Computed values

We ran r2SCAN+U, with Eu²⁺ and U = 5 eV on CaEu2H6 (space group P-62m) and found that its lowest empty 4f level in r2SCAN+U is 11.4 eV and its highest filled 4f level in r2SCAN+U is 1.4 eV.

When Be2CaEuO4 (space group I-4) is calculated with r2SCAN+U, with Eu²⁺ and U = 5 eV, the lowest empty 4f level in r2SCAN+U is 12.1 eV and the highest filled 4f level in r2SCAN+U is 1.6 eV.

When EuF3Li (space group R-3c) is calculated with r2SCAN+U, with Eu²⁺ and U = 5 eV, the lowest empty 4f level in r2SCAN+U is 14.8 eV and the highest filled 4f level in r2SCAN+U is 3.9 eV.

When EuCO3 (europous carbonate) (space group P2_1/m) is calculated with r2SCAN+U, with Eu²⁺ and U = 5 eV, the lowest empty 4f level in r2SCAN+U is 12.8 eV and the highest filled 4f level in r2SCAN+U is 2.1 eV.

When EuB4O6F2 (space group P-3) is calculated with r2SCAN+U, with Eu²⁺ and U = 5 eV, the lowest empty 4f level in r2SCAN+U is 13.6 eV and the highest filled 4f level in r2SCAN+U is 2.9 eV.

When Eu2O4Ti (space group I4/mmm) is calculated with r2SCAN+U, with Eu²⁺ and U = 5 eV, the lowest empty 4f level in r2SCAN+U is 12.7 eV and the highest filled 4f level in r2SCAN+U is 2.1 eV.

We ran r2SCAN+U, with Eu²⁺ and U = 5 eV on BEuInS3 (space group P-6) and found that its lowest empty 4f level in r2SCAN+U is 9.6 eV and its highest filled 4f level in r2SCAN+U is -0.8 eV.

We ran r2SCAN+U, with Eu²⁺ and U = 5 eV on Cl5Eu4H3 (space group P-42m) and found that its lowest empty 4f level in r2SCAN+U is 11.1 eV and its highest filled 4f level in r2SCAN+U is 0.8 eV.

We ran r2SCAN+U, with Eu²⁺ and U = 5 eV on EuFH (space group Pnma) and found that its lowest empty 4f level in r2SCAN+U is 12.2 eV and its highest filled 4f level in r2SCAN+U is 1.6 eV.

We ran r2SCAN+U, with Eu²⁺ and U = 5 eV on EuNaO4P (space group P1) and found that its lowest empty 4f level in r2SCAN+U is 12.6 eV and its highest filled 4f level in r2SCAN+U is 2.2 eV.

We ran r2SCAN+U, with Eu²⁺ and U = 5 eV on EuNa2O7Ta2 (space group I4/mmm) and found that its lowest empty 4f level in r2SCAN+U is 12.7 eV and its highest filled 4f level in r2SCAN+U is 1.9 eV.

When SrEuSe2 (space group P-3m1) is calculated with r2SCAN+U, with Eu²⁺ and U = 5 eV, the lowest empty 4f level in r2SCAN+U is 9.9 eV and the highest filled 4f level in r2SCAN+U is -0.5 eV.

When AlBrEu2S3 (space group P2_1) is calculated with r2SCAN+U, with Eu²⁺ and U = 5 eV, the lowest empty 4f level in r2SCAN+U is 10.7 eV and the highest filled 4f level in r2SCAN+U is 0.5 eV.

When EuH2O2 (space group P-3m1) is calculated with r2SCAN+U, with Eu²⁺ and U = 5 eV, the lowest empty 4f level in r2SCAN+U is 13.5 eV and the highest filled 4f level in r2SCAN+U is 2.9 eV.

When Ca3EuO4 (space group Pm-3m) is calculated with r2SCAN+U, with Eu²⁺ and U = 5 eV, the lowest empty 4f level in r2SCAN+U is 13.0 eV and the highest filled 4f level in r2SCAN+U is 2.5 eV.

When EuIrNi (space group P4_122) is calculated with r2SCAN+U, with Eu²⁺ and U = 5 eV, the lowest empty 4f level in r2SCAN+U is 8.7 eV and the highest filled 4f level in r2SCAN+U is -0.8 eV.

When AuEu2Ga4Pd3 (space group P-4m2) is calculated with r2SCAN+U, with Eu²⁺ and U = 5 eV, the lowest empty 4f level in r2SCAN+U is 8.9 eV and the highest filled 4f level in r2SCAN+U is -1.7 eV.

We ran r2SCAN+U, with Eu²⁺ and U = 5 eV on Eu2PO3N (space group P-3m1) and found that its lowest empty 4f level in r2SCAN+U is 9.6 eV and its highest filled 4f level in r2SCAN+U is -0.5 eV.

When Eu2IF3 (space group P4/nmm) is calculated with r2SCAN+U, with Eu²⁺ and U = 5 eV, the lowest empty 4f level in r2SCAN+U is 11.7 eV and the highest filled 4f level in r2SCAN+U is 1.3 eV.

When EuYBrF4 (space group I4/mmm) is calculated with r2SCAN+U, with Eu²⁺ and U = 5 eV, the lowest empty 4f level in r2SCAN+U is 12.7 eV and the highest filled 4f level in r2SCAN+U is 2.1 eV.

When Eu2(CO3)F2 (space group Fmm2) is calculated with r2SCAN+U, with Eu²⁺ and U = 5 eV, the lowest empty 4f level in r2SCAN+U is 12.9 eV and the highest filled 4f level in r2SCAN+U is 2.1 eV.

We ran r2SCAN+U, with Eu²⁺ and U = 5 eV on Cl3EuLi (space group R3c) and found that its lowest empty 4f level in r2SCAN+U is 12.0 eV and its highest filled 4f level in r2SCAN+U is 1.7 eV.

When EuGeLi2O4 (space group I-42m) is calculated with r2SCAN+U, with Eu²⁺ and U = 5 eV, the lowest empty 4f level in r2SCAN+U is 13.3 eV and the highest filled 4f level in r2SCAN+U is 2.7 eV.

We ran r2SCAN+U, with Eu²⁺ and U = 5 eV on Ba2EuO3 (space group R-3m) and found that its lowest empty 4f level in r2SCAN+U is 12.6 eV and its highest filled 4f level in r2SCAN+U is 2.2 eV.